At the MGGAC level, Pb on the Bi site (7-fold site) in hexagonal La₃HfBi₅ in P6₃/mcm (10% Pb) shows a density of states within about 0.4 eV of the Fermi level of 0.352 states/eV per atom. At the rev-vdW-DF2 level, a two-dimensional crystal of trigonal BeTlSbCl₆ in P3 (2 layers) shows a hole mass (harmonic mean over directions) of 5.614 m_e. At the HSE06 level, Mo substituting for Nb in ZrNb3O6 in R-3 (1 in 12) shows a lattice constant a of 8.143 Å, a lattice constant c of 14.48 Å, a mean distance from the doped site to its 5 nearest neighbours of 2.140 Å and a change in volume per atom of -0.401 %. According to LDA, TiMnRhCo in F-43m has a magnetic moment of 1.20 μB per atom. According to PET-OMAD-S (machine-learned potential), In4HgTe3 in P2/c (remark: without LO-TO splitting) has a highest zone-center phonon of 121 cm⁻¹. At the r2SCAN level, the orthorhombic BaMg₅Ga₂(100) surface in Immm (11.2 Å film) shows a theoretical band gap of 0.00 eV. According to r2SCAN, In on the Sb site in trigonal SrAgCu₂Sb₂ in P3̄m1 (1 in 8) has a substitution energy of 0.54 eV. At the HSE06 level, the (100) surface of Pd2PtGe2 in Cmc21 (3.8 Å film) shows a density of states within about 0.2 eV of the Fermi level of 0.461 states/eV per atom. At the r2SCAN level, Al on the Ge site (6-fold site) in tetragonal EuCoGe₃ in I4mm (1 in 15) shows a density of states within about 0.4 eV of the Fermi level of 1.231 states/eV per atom, a spin polarisation near the Fermi level of 68.16 %, a net spin moment of the cell of 33.47 μB and a largest spin moment on one atom of 6.742 μB. At the PBEsol level, Si on the As site in tetragonal MgPd₇As₂Te₂ in I4/mmm (1 in 4) shows a density of states within about 0.4 eV of the Fermi level of 0.414 states/eV per atom. At the optB86b-vdW level, Cu on the Zn site in tetragonal Mg₆IrZn in I4/mmm (1 in 9) (remark: doubtful: it includes the strain energy of another functional's geometry) shows a substitution energy of -0.08 eV. According to PBEsol, a neutral Zn vacancy (9-fold site) in triclinic Sr₃Zn₈Ga₃ in P1̄ (28-atom cell, from the pure elements) (remark: doubtful: a label or description may not fit the structure that was computed) has a formation energy of 0.62 eV. At the r2SCAN level, Se substituting for Bi (site 2 of 2) in BaBiO3 in R3 (1 in 8) (remark: doubtful: two programs disagree under PBEsol) shows a substitution energy of 0.92 eV. According to HSE06, neutral Al on the As site (next to 4 In) in tetragonal In₄AlAs₄Sb in I4̄m2 (30-atom cell) has a theoretical widest gap near the Fermi level of 0.378 eV and a theoretical gap between filled and empty levels of 0.000 eV. At the PBEsol level, the (101) surface of La2Sb in P4/nmm (12.3 Å film) (remark: doubtful) shows a density of states within about 0.2 eV of the Fermi level of 1.361 states/eV per atom. According to r2SCAN, Ga on the Pt site (next to 5 Se and 1 Te) in monoclinic Ti₂Pt₂Se₇Te in Pm (1 in 4) (remark: doubtful: it includes the strain energy of another functional's geometry) has a substitution energy of 0.33 eV. According to MACE-MPA-0 (machine-learned potential), Mn substituting for In in Ni3In in Pm-3m (1 in 8) has a substitution energy of -0.17 eV. According to MS-PBEl, the orthorhombic RuCoCu₂Al₅(010) surface in Imm2 (18.5 Å film) has a density of states within about 0.2 eV of the Fermi level of 0.488 states/eV per atom, a spin polarisation near the Fermi level of -1.31 % and a largest spin moment on one atom of 1.622 μB. At the LDA level, the orthorhombic Y₃Cu₂(110) surface in Cmmm (12.7 Å film) shows a theoretical band gap of 0.00 eV. At the r²SCAN+rVV10 level, orthorhombic Ti₂VSi₂Ge in Cmmm shows a density of states within about 0.2 eV of the Fermi level of 0.556 states/eV per atom. According to HSE06, B on the C site in a sheet of LiCN₄H₂O (1 in 4) has a lattice constant a of 3.504 Å, a lattice constant b of 7.343 Å, a height between the outermost atoms of 6.879 Å, a mean distance from the doped site to its 3 nearest neighbours of 1.482 Å and a change in area per atom of 0.714 %. At the PET-OMAD-S (machine-learned potential) level, the trigonal BaSrAg₂Zn₂(112̄0) surface in P3̄m1 (9.2 Å film) shows a surface energy of 0.63 J/m². At the HSE06 level, Si substituting for P in a sheet of YPSe4 (1 in 6) (remark: doubtful) shows a work function of 6.65 eV. According to r²SCAN+SOC, Si on the Al site in B2 CoAl in Pm3̄m (1 in 16) has a substitution energy of 0.21 eV. At the LDA level, the hcp Ba(0001) surface in P6₃/mmc (3.6 Å film) shows a surface energy of 0.46 J/m². At the vdW-DF-cx level, the (110) surface of Rh5Pt in P4/mmm (3.8 Å film) shows a work function of 5.16 eV. According to HSE12s, the (010) surface of VMo3 in Immm (10.9 Å film) (remark: doubtful: it includes the strain energy of another functional's geometry) has a surface energy of 3.33 J/m². According to PBEsol, Ca2TeCl2 in P-3m1 has a volume of 27.1 Å³ per atom. According to PBEsol, trigonal Au₃InBi in P3m1 has a volume of 22.4 Å³ per atom. According to LDA, P on the N site in tetragonal Ga₄NAs₂Sb in I4̄ (1 in 4) has a theoretical gap between filled and empty levels of 0.000 eV. According to HSE06, YRh4Ga2Al in R-3m (remark: doubtful: it includes the strain energy of another functional's geometry) has a formation energy of -1.08 eV per atom. At the r2SCAN level, a neutral Nb vacancy in NbNi2Al3 in P4/mmm (24-atom cell) shows a mean outward shift of the defect site's first shell of neighbours of -0.041 Å and a largest shift of a host atom of 0.065 Å.